compound, space group, system, functional, remark, result
WPt6Au, P4/mmm, "Pd substituting for Au, 1 in 4", DFT (r2SCAN), -, DOS within ~0.4 eV of E_F 0.718 states/eV per atom
YbMgSn, P31m, "In substituting for Sn (next to 3 Mg and 6 Yb), 1 in 9", DFT (r2SCAN), -, relative variation of the volume per atom 0.067 %
TaAs(101̄0), "P6₃/mmc, #194", 14.4-Å-thick slab, hybrid DFT (HSE06), -, WF 4.44 eV
CsAgCl2, P4/nmm, "(100) surface, 5.0 Å film", DFT-LDA, -, E_vac − E_VBM 5.86 eV
Ba₂Pd₄AuSn₃, "P4̄m2, #115", -, optPBE-vdW, -, DOS within ~0.4 eV of E_F 0.540 states/eV per atom
BaCa₂MgSe₄, "Cmcm, #63", "I_{Se} center (next to 2 Mg), with 12.5% iodine", DFT (PBEsol), doubtful, total magnetic moment per cell 0.364 μB; largest atomic spin magnetic moment 0.069 μB
Zn2Hg2SSeTe2, Pmm2, -, DFT (r2SCAN), -, mass per unit volume 6.672 g/cm^3; mean nearest-neighbor separation 2.549 Å; average distance from Zn to its 4 nearest neighbors 2.544 Å; average distance from Hg to its 4 nearest neighbors 2.724 Å
Pd₂AsSe(001), "P2₁/c, #14", 14.2-Å-thick slab, hybrid DFT (HSE06), -, calculated band gap E_g 0.00 eV
CuSnSb(110), "F4̄3m, #216", 11.4-Å-thick slab, r2SCAN+SOC, -, WF 4.41 eV
Mg₃CdO₄, "Cmmm, #65", "Hg_{Cd} center, substituted fraction x = 1/4", DFT (r2SCAN), -, length of lattice vector a 6.211 Å; lattice parameter b 8.746 Å; length of lattice vector c 3.077 Å; avg. dopant–NN distance (6 neighbors) 2.326 Å; relative variation of the volume per atom 0.956 %
Zn2GeSiAs4, I-4, -, MACE-MPA-0+D3(BJ) (machine-learned potential), -, single-crystal elastic constant C44 41.90 GPa; ν_H 0.325; polycrystalline longitudinal sound velocity 4.778 km s⁻¹; polycrystalline transverse sound velocity 2.430 km s⁻¹; elastic Debye temperature θ_D 289.3 K
LaAgAl4Ge2, R-3m, "(10-10) surface, 6.1 Å film", DFT (r2SCAN), -, WF 3.96 eV
Ti5In2Sn, I4/mmm, "(100) surface, 8.3 Å film", DFT-LDA, doubtful: it includes the strain energy of another functional's geometry, γ_surf 1.69 J/m^2
Y₆As₂P₃Bi, "C2, #5", -, DFT (PBEsol), -, DOS within ~0.4 eV of E_F 0.163 states/eV per atom; mixing energy relative to Y₆As₅Bi and Y₆P₅Bi in the C2/m structure 4.784 meV per atom
ZnInSn(110), "F4̄3m, #216", 9.3-Å-thick slab, DFT (PBEsol), -, γ_surf 0.55 J/m^2
In₆AsP₅, "P31m, #157", -, GFN1-xTB (tight binding), -, mean atomic volume 26.9 Å³ per atom
Ta₃Al₂(100), "P4/mbm, #127", 13.8-Å-thick slab, DFT-LDA, -, calculated band gap E_g 0.00 eV
ZrSnS₃Te, "P3m1, #156", "neutral Liᵢ center, relative to the pure elements, supercell of 24 atoms", HSE06+D3(BJ), doubtful: it includes the strain energy of another functional's geometry, defect formation enthalpy ΔH_f -1.77 eV
PdPtGe, "P6₃mc, #186", -, hybrid DFT (HSE06), -, DOS within ~0.4 eV of E_F 0.257 states/eV per atom
Ni2MnGa, I4/mmm, "(100) surface, 5.6 Å film", DFT (PBEsol), -, γ_surf 2.08 J/m^2
Ba₂IrZnO₆, "Fm3̄m, #225", -, SevenNet-l3i5+D3(BJ) (machine-learned potential), not the ground state, E_form -1.79 eV/atom
Ti₅Se₄, "I4/m, #87", "Bi_{Ti} center (7-fold site), with 10% bismuth", BEEF-vdW, -, DOS within ~0.4 eV of E_F 0.760 states/eV per atom
rocksalt YS, -, -, HLE17, -, DOS within ~0.4 eV of E_F 0.475 states/eV per atom
La₂PdIn₂(010), "C2/m, #12", 4.0-Å-thick slab, TASK, -, WF 2.84 eV
ScZrRuAg(110), "P4mm, #99", 4.5-Å-thick slab, DFT (r2SCAN), -, mean nearest-neighbor separation 2.655 Å; extent of the slab's atomic coordinates along the surface normal 2.333 Å; shortest interatomic contact 2.548 Å
LaCu2O4, I41/a, "neutral Cu vacancy, 28-atom cell, from the pure elements", MACE-MPA-0 (machine-learned potential), -, defect formation enthalpy ΔH_f 2.56 eV
WRu₂Ga(110), "P4/mmm, #123", 8.4-Å-thick slab, WC, -, calculated band gap E_g 0.00 eV
gamma2-Mn₅Al₈, -, "Ag_{Mn} center (next to 6 Al and 6 Mn), substituted fraction x = 1/10", HISS, doubtful, total magnetic moment per cell 31.3 μB
Pd₉CuZn₂, "P4/mmm, #123", "Ga_{Zn} center, substituted fraction x = 1/8", optB88-vdW, doubtful: it includes the strain energy of another functional's geometry, substitution energy -0.39 eV
Al2BiSbO8, Cmmm, "(100) surface, 9.6 Å film", DFT-LDA, doubtful: it includes the strain energy of another functional's geometry, γ_surf 1.93 J/m^2
WC-type WN, -, "Cd_{W} center, substituted fraction x = 1/18", DFT (PBEsol), -, DOS within ~0.4 eV of E_F 0.423 states/eV per atom
CaIn3Bi2, C2/c, "(110) surface, 11.2 Å film", HISS, doubtful: it includes the strain energy of another functional's geometry, γ_surf 0.24 J/m^2